At the r2SCAN level, Cu2SbTi (P4/mmm, #123) shows a L* of 73, a colour parameter a* of 4, a yellowness (b*) of -2 and a C*ab of 4.
According to r2SCAN, Ca2NiIr4Ge3 (P-4m2) has an inverse volume compressibility of 155 GPa.
According to r2SCAN, Ca2AgGe2 (P4/mbm) has an ε2 at 0.5 eV excluding the intraband (Drude) term of 21, an ε2 at 0.75 eV excluding the intraband (Drude) term of 27, an ε2 at 1 eV excluding the intraband (Drude) term of 15, an ε2 at 1.25 eV excluding the intraband (Drude) term of 16, an ε2 at 1.5 eV excluding the intraband (Drude) term of 22 and an ε2 at 2 eV excluding the intraband (Drude) term of 13.
According to r2SCAN, TiVMoGa (F-43m) has an ε2 at 3 eV excluding the intraband (Drude) term of 27 and an ε2 at 5 eV excluding the intraband (Drude) term of 12.
At the r2SCAN level, Ba2MoO8W (I-4, #82) shows an average volume per atom of 16.8 Å³ per atom.
According to r2SCAN, the Mössbauer hyperfine parameters of 99Ru in PdRu5Ta6 (Immm, #71) has an average isomer shift relative to Ru metal of 0.04 mm/s.
According to r2SCAN, Al2FeNi (Fm-3m, #225) has a mean atoms-in-molecules (AIM) basin volume for Fe of 17.9 Å3, a mean atoms-in-molecules (AIM) basin volume for Ni of 17.6 Å3 and a mean atoms-in-molecules (AIM) basin volume for Al of 5.9 Å3.
According to r2SCAN+U, AmMnO6Sr2 (Fm-3m, #225) has a nearest-neighbour Mn–O distance of 1.90 angstrom, a nearest-neighbour Am–O distance of 2.16 angstrom and a nearest-neighbour Sr–O distance of 2.87 angstrom.
According to r2SCAN, CCl3Gd3 (I4132, #214) has a bulk modulus K of 53 GPa.
At the r2SCAN+rVV10 level, ClMnSbSe2 (C2/m, #12) shows a nearest-neighbour Mn–Cl distance of 2.56 angstrom, a nearest-neighbour Mn–Se distance of 2.61 angstrom and a nearest-neighbour Sb–Se distance of 2.62 angstrom.
At the r2SCAN level, Mo2NiP3 (C2/m, #12) shows a ⟨ε2^inter⟩ (800–2500 nm) of 34.
At the r2SCAN+rVV10 level, AcK3Np2Te6 (C2/m, #12) shows a valence-band effective DOS at 300 K of 1.3e+19 cm^-3, an energy offset ΔE to the next same-spin valence band of 0.11 eV and an energy distance to the opposite-spin VBM of 0.92 eV.
According to r2SCAN, CoSbY2 (P21/m, #11) has an abs(CQ) for Sb of 26.3 MHz and a highest ν_NQR(Sb) of 7.79 MHz.
At the r2SCAN level, GeHf3N2 (P63/mmc, #194) (remark: metallic, and in good metals electrons carry most of the heat) shows a K/μ of 1.85, a longitudinal sound velocity vL of 5.31 km s⁻¹, a shear wave velocity of 2.97 km s⁻¹, a mean sound velocity vm of 3.31 km s⁻¹, a TD of 410 K and a minimum lattice thermal conductivity κ_min of 1.1 W/(m·K).
According to r2SCAN+rVV10, C11H14O8 (P21, #4) has a mean atoms-in-molecules (AIM) basin volume for C of 6.9 Å3, a mean atoms-in-molecules (AIM) basin volume for H of 6.5 Å3 and a mean atoms-in-molecules (AIM) basin volume for O of 15.7 Å3.
According to r2SCAN, Y3Ag3Zn2 (P-62m) has a nearest-neighbour Ag–Zn distance of 2.81 angstrom and a nearest-neighbour Y–Zn distance of 2.97 angstrom.
According to r2SCAN, Co2Ni3Ti4 (C2/m, #12) has a ΔEf of -0.30 eV per atom.
According to HSE06, C12H14CuN4O4 (Fdd2, #43) has a largest absolute integrated magnetization in any Cu atomic sphere of 0.72 μB.
According to r2SCAN shifted to the HSE06 gap, BaF6Nb (R-3m, #166) has a n∞ of 1.39, a high-frequency dielectric constant of 1.94, a n at 589 nm of 1.42, a static electronic birefringence of 0.010, a refractive-index anisotropy at 589 nm of 0.019 and a threshold energy for direct absorption of 1 per micrometer of 2.37 eV.
At the r2SCAN level, HfPtScZn (F-43m, #216) (remark: metallic, and in good metals electrons carry most of the heat) shows a K/μ of 3.22, a longitudinal sound velocity vL of 4.15 km s⁻¹, a shear wave velocity of 1.95 km s⁻¹, a mean sound velocity vm of 2.19 km s⁻¹, a TD of 249 K and a minimum lattice thermal conductivity κ_min of 0.65 W/(m·K).
At the r2SCAN level, Ag2F9K3Ni (P-3m1, #164) shows an average silver spin moment with its induced spin polarisation included of 0.78 μB and an average nickel spin moment with its induced spin polarisation included of 1.57 μB.
According to r2SCAN, Ag5Pd2Pt (Pbam, #55) has an electronic DOS at the Fermi energy of 0.33 per eV per atom.
According to r2SCAN, In6ScTi5 (Immm, #71) has a ΔEf of -0.32 eV per atom.
According to r2SCAN+U, Na3PuO4(OH)2 (Fdd2) has an energy above the convex hull of 2 meV/atom and a ρ_calc of 4.54 g/cm³.
At the HSE06 level, GeMn2O6Zn (R3, #146) shows a largest absolute integrated magnetization in any Mn atomic sphere of 4.12 μB.
At the r2SCAN level, Ga3NO3 (P-6, #174) shows an elastic stiffness C11 of 205 GPa, an elastic stiffness C12 of 129 GPa, an elastic stiffness C13 of 96.3 GPa, an elastic stiffness C33 of 296 GPa and an elastic stiffness C44 of 38.1 GPa.
At the HSE06 level, MnO8RbW2 (C2/m, #12) shows a theoretical energy band gap of 3.47 eV.
According to r2SCAN, Al3La2Ni2 (C2/m, #12) has a shear modulus of 40.9 GPa, an E of 105 GPa, a transverse contraction ratio of 0.29, a ρ_calc of 5.71 g/cm³, an inverse volume compressibility of 82.1 GPa and a universal anisotropy index A^U of 0.56.
According to r2SCAN+rVV10, LaYSb (I4/mmm) has a resistivity × MFP, worst axis of 41.5 ×10⁻¹⁶ Ω m² and a degree of spin polarization of the current of 6 %.
At the r2SCAN+rVV10 level, K4NpPu3S8 (R-3m, #166) shows an average electron effective mass of 12.00 m_0.
According to HSE06, O8Se3Sr2 (P-1, #2) has a theoretical smallest valence-to-conduction band separation at the same k-point of 4.98 eV and a theoretical Eg^SOC of 4.94 eV.
According to r2SCAN, FeIrPtTa (Pmmm, #47) has an ε2 at 3 eV excluding the intraband (Drude) term of 25 and an ε2 at 5 eV excluding the intraband (Drude) term of 10.